Calculated properties

| crystal | space group | system | theory | remark | result |
|---|---|---|---|---|---|
| α-quartz SiO2 | P3221 | complex formed by an arsenic-on-silicon substitution and an oxygen interstitial, q = 0, S = 1/2, approximately C1 symmetry | PBEsol on HSE06 geometries | - | net unpaired spin on all arsenic atoms combined -0.02 electrons; net unpaired spin on all oxygen atoms combined 1.02 electrons; net unpaired spin on all silicon atoms combined 0.00 electrons |
| InGaZnO4 in the amorphous state | - | O atom (bonded to 2 In, 1 Ga and 1 Zn at 1.84 to 2.41 Å), pristine, quenched model 3 | LAK on r²SCAN geometries | such values missed their lab check; a learned potential made the glass | C_Q (e²qQ/h) of ¹⁷O -3.21 MHz |
| bare Ru(0001) | - | reaction Ru(EtCp)2 → C14H17Ru* + H* (by C-H scission; Ru(EtCp)2 = bis(ethylcyclopentadienyl)ruthenium) at a full inhibitor layer of HCOOH (bound by HCOOH → CHO2* + ½ H2; 7.6 per nm²), 1.57 nm² cell, gas at 10 Pa | transition-state theory on optB88-vdW//r²SCAN+rVV10 | not checked against measurements; from a constrained structure, not a true saddle; the final products' energy is unknown; with estimated vibrations | log₁₀ of the net reaction rate per surface site (s⁻¹) at 150 °C, side reactions ignored -29.2; log₁₀ of the net reaction rate per surface site (s⁻¹) at 250 °C, side reactions ignored -24.0; log₁₀ of the net reaction rate per surface site (s⁻¹) at 350 °C, side reactions ignored -20.3 |
| outward diffusion of N at the stepped Mo(321) surface | - | 1.8 N atoms/nm², from its most stable site up to 2.15 Å deep to that on the surface | r²SCAN+rVV10 + harmonic transition-state theory on rescaled rev-vdW-DF2 geometries and vibrations | - | log₁₀ rate constant (s⁻¹) at 200 °C 3.1; log₁₀ rate constant (s⁻¹) at 300 °C 4.8; log₁₀ rate constant (s⁻¹) at 400 °C 6.0 |
| beta-Ga2O3 | C2/m | Co on Ga's site, charge +1, spin 1/2, on the Ga site with 6 O at a mean 2.00 Å, about Cs symmetry, nucleus: O with 1 Co at 1.87 Å and 2 Ga at 1.87 to 1.99 Å, 1.87 Å from the atom with the most spin, mean of 2 alike | r²SCAN on HSE06 geometries | - | net spin within the atom's Voronoi cell 0.022 electrons |
| beta-Si3N4 | - | yttrium-on-silicon substitution, spin state with total moment 2 μB for defect charge +1 and 1 μB for defect charge 0 | DFT-HSE06 | it has rearranged away from the named sites; such values missed their lab check | full width at half maximum of the emission band at 0 K for electron capture at charge +1 0.62 eV |
| bare monoclinic HfO2(-111) | - | surface Hf atom (bonded to 6 O, and to Cl of the adsorbate; 1.3 Å below the adsorbate-free surface's top heavy atom) beside the adsorbed product of the step MoO2Cl2 → MoO2Cl* + Cl*, coverage 0.76 per nm² | HSE06 ΔSCF on r²SCAN+rVV10 geometries | its lab check passed, but had no case like this; the product may have lower forms; less sure for a transition metal in a compound | XPS chemical shift of Hf 4f7/2 from the substrate component 0.11 eV |
| 4H-SiC | - | antimony-on-carbon substitution, 4H, on C(h), q = 0, 2S = 1, n_def = 1 × 10^20 cm^-3, directional average | r²SCAN + T-matrix and Boltzmann transport | this method missed its lab check; leaves out scattering by the defect's spin or reorientation | κ_L (300 K, defect mass perturbation only) 156 W/(m·K); lattice thermal conductivity at 300 K with defect scattering from force-constant changes only 275 W/(m·K) |
| R-type (AbA BcB) heterobilayer of MoSSe atop WSe2 (Se-Mo-S with Se at the interface) | - | atomic planes listed from the bottom, A/B/C for anions, layers strained to share one in-plane unit cell | r²SCAN+rVV10 | not checked against measurements | VB edge position at Γ relative to E_vac on the upper side -6.015 eV; VBM weight on layer 1 from the bottom 26 %; VBM weight on layer 2 from the bottom 74 %; vacuum-aligned CBM at K (top-side vacuum reference) -4.733 eV; CBM weight on layer 1 from the bottom 0.00 %; CBM weight on layer 2 from the bottom 100 % |
| single Mo adatom on the W(211) surface | - | - | DFT-PBEsol | - | ΔE_ex (exchange with a surface atom) 0.374 eV |
| gaseous IrS3⁻ | - | triplet, anion of: iridium trisulfide | ωB97X-D3(BJ) | - | zero-point energy 0.124 eV |
| Si | - | technetium at a substitutional site, charge 0, spin 1/2, about D2d symmetry, nucleus: Tc with 4 Si at 2.37 Å, part of the defect and with the most spin | DD-PBE0 on HSE06 geometries | - | net spin within the atom's Voronoi cell 0.861 electrons |